Simulation summary

Compound	Symmetry	System	Functional	Remark	Result
amorphous InGaZnO_x (In/Ga/Zn molar ratio 1/1/2)	-	O atom (bonded to 1 In and 3 Zn; 3.97 Å from the defect) at interstitial H (charge -1; as H on metal; nearest metals In at 1.8 Å, In at 1.9 Å, Zn at 2.2 Å, Zn at 2.9 Å and Zn at 3.2 Å)	HSE06 on r2SCAN geometries	such values missed their lab check; a learned potential made the glass; usually not the lowest form at this charge; includes a lasting rearrangement of the glass	¹⁷O quadrupole coupling constant (C_Q) 4.36 MHz
ScCl adsorbed on Al/Sc-terminated Al3Sc(111) precovered with 12.1 N per nm²	-	1.16 nm² cell	RPBE//rev-vdW-DF2	the same calculation in rev-vdW-DF2 missed its lab check on clean surfaces; the surface itself rearranges; the layer has a lower arrangement that the search missed; may include a further rebuilding of the surface	formation energy E_f with respect to solid scandium and gaseous HCl and H2 -4.87 eV; change in E_ads with respect to the pristine surface (positive = less strongly bound) -2.90 eV
water attack facilitated by NH3(aq) on the SiN_x model cluster Si(OH)3-N(SiH3)2 with rupture of the Si–N bond	-	with 3 extra explicit water molecules and 1 M etchant, via an associative route	ωB97M-V/C-PCM//B3LYP-D4	this method missed its lab check	Gibbs free energy of the reactant complex relative to the separated reactants at 25 °C 18.0 kJ mol⁻¹; Gibbs free energy of the first transition state (Si-O bond formation and H transfer) relative to the separated reactants at 25 °C 62.5 kJ mol⁻¹; ΔG(INT) vs. separated reactants (adduct, 25 °C) 48.0 kJ mol⁻¹; ΔG_TS2 (Si-N breaking + H transfer, T = 25 °C, relative to the free reactants) 80.0 kJ mol⁻¹; Gibbs energy ΔG of the post-reactive complex relative to the reactants at infinite separation (25 °C) 11.3 kJ mol⁻¹
vacancy-compensated Al-doped Hf0.5Zr0.5O2 in the antipolar Pbca structure, 6.25% Al on cation sites, 1.56% V_O on O sites	-	εxx = εyy = -1% referred to the polar phase's (111) plane, this phase's own lowest-energy orientation, one SQS realization, Hf15Zr15Al2O63	LDA	not checked against measurements	energy above the polar Pca2_1 film -2.6 meV per formula unit
clean Cu(111) surface	-	N atom (bonded to 2 C) of intact adsorbed 1,2,4-triazole, θ = 1.14 nm⁻²	r2SCAN on r2SCAN+rVV10 geometries	a charge-transfer final state, so the main line may lie higher	Bader charge on N in the core-hole state, including the charge of the hole -1.16 e; Bader electrons gained by the adsorbate upon core-hole creation (overestimates the charge transfer) 0.64
reaction 15 Ni2Si(s) + Ni(iPr-amd)2(g) → Ni31Si12(s) + Si3N4(s) + 15/2 C(s) + 17/2 CH4(g)	-	iPr-amd: N,N'-diisopropylacetamidinate	optB88-vdW//rev-vdW-DF2	this method missed its lab check, putting depositions too far uphill	reaction energy from total electronic energies -9.97 eV; reaction free energy at 200 °C with each gas at 1 bar -15.07 eV; reaction free energy at 300 °C with each gas at 1 bar -15.97 eV; reaction free energy at 400 °C with each gas at 1 bar -16.85 eV
non-crystalline InGaZnO4	-	O atom (bonded to 2 In, 1 Ga and 1 Zn; 2.77 Å from the defect) at an O vacancy holding one H (charge +1; as H on metal; the missing O was bonded to 1 In, 1 Ga and 1 Zn; nearest metals In at 1.9 Å, Ga at 2.3 Å, Zn at 2.4 Å, In at 2.8 Å and In at 3.4 Å)	HSE06 on r2SCAN geometries	such values missed their lab check; a learned potential made the glass	¹⁷O quadrupole coupling constant (C_Q) -3.02 MHz
β-Si3N4	P63/m, #176	Rh dopant on a Si site, at the chemical-potential limit giving the lowest formation energy, Δμ(Rh) = -0.36 eV, Δμ(Si) = -1.6 eV (elemental references)	r2SCAN with HSE06 band edges	an unsure finite-size correction; not checked against measurements	charge-state -3 formation energy (EF at the VB maximum) 17.04 eV; charge-state -4 formation energy (EF at the VB maximum) 21.68 eV; charge-state -5 formation energy (EF at the VB maximum) 27.20 eV
one hydrogen atom introduced into the amorphous Ta36Si14N50 structure	-	in one cell, at the highest saddle of the easiest endless path, with nearby atoms Si 1.56, Ta 1.81, Ta 1.84 Å away, without zero-point energy	PBEsol on rescaled r2SCAN geometries	not checked against measurements; for H in metallic glasses such barriers are mostly above the measured ones; a learned potential made the glass	activation energy for permeation per atom relative to H2 gas 1.36 eV; activation barrier for diffusion 2.16 eV
gaseous CH3OH	-	partial pressure 10 Pa in 100 Pa of N2	unimolecular rate theory on r2SCAN-D4//PBE0-D3(BJ)	the same calculation in ωB97M-V missed its lab check on main-group rates	common logarithm of the upper bound to the total one-step unimolecular thermal decomposition rate in s⁻¹ at 100 °C -34.8; common logarithm of the upper bound to the total one-step unimolecular thermal decomposition rate in s⁻¹ at 200 °C -24.5; common logarithm of the upper bound to the total one-step unimolecular thermal decomposition rate in s⁻¹ at 300 °C -17.9; common logarithm of the upper bound to the total one-step unimolecular thermal decomposition rate in s⁻¹ at 400 °C -13.2
the gas-phase protolysis HfI4 + N2H4 → Hf(NH2NH)I3 + HI	-	-	ωB97X-D3(BJ)	-	entropy change from separated reactants to the transition state on the singlet potential energy surface at 298 K and 1 bar -152.0 J/(mol K); vibrational zero-point component of Δ‡H on the singlet PES referenced to the separated reactants -11.5 kJ mol⁻¹
diamond cubic Si	Fd-3m	interstitial Co, in the lowest form on its migration path	HSE06	a rival form or path lies close; the same calculation in r2SCAN missed its lab check	elastic dipole P at charge 0, with Pij = P δij (positive for expansion of the host) 0.2 eV
monoclinic HfO2	P21/c, #14	C dopant on an O site next to a Zr dopant on a Hf site, charge +3, at a 3-fold site of O, C1 symmetry, local vibrational mode: the 2nd highest of 2, mainly a stretch of O-C	HSE06 at r2SCAN's lattice	its lab check passed, but had no case like this	wave number within the harmonic approximation 1001 1/cm
addition of one C6H12NO4⁻ ligand to [Cu(H2O)4]⁺ in water to form neutral [Cu(C6H12NO4)(H2O)] with loss of 3 H2O	-	ligand, in any protonation state: bicinate	PBE0-D3(BJ)/SMD//B3LYP-D4 with 12 explicit outer waters	the same calculation in ωB97M-V/SMD missed its lab check; the method's mean absolute error on like measurements is 2.2 log units	log K for binding at 25 °C 5.8
amorphous InGaZnO_x (In/Ga/Zn molar ratio 3/1/2)	-	O atom (bonded to 2 In, 1 Ga and 1 Zn; 2.71 Å from the defect) at an O vacancy (charge +2; the missing O was bonded to 2 In and 1 Ga; nearest metals In at 2.2 Å, In at 2.5 Å, Ga at 3.0 Å, Ga at 3.1 Å and In at 3.3 Å)	LAK on r2SCAN geometries	such values missed their lab check; a learned potential made the glass; includes a lasting rearrangement of the glass	¹⁷O quadrupole coupling constant (C_Q) 2.82 MHz
Ge(100)-(2×1), with one H on each dimer atom	-	C atom (in C9H24HfN3; bonded to 3 H and C; one of 3 alike) of the adsorbed product of the step Ge-H* + Hf(NEtMe)4 → Ge-Hf(NEtMe)3* + HNEtMe, coverage 0.78 per nm²	HSE06 ΔSCF on r2SCAN+rVV10 geometries	not checked against measurements; the product may have lower forms	C 1s core-level shift vs. C bound to 3 H and another C in gas-phase TEMAH -0.18 eV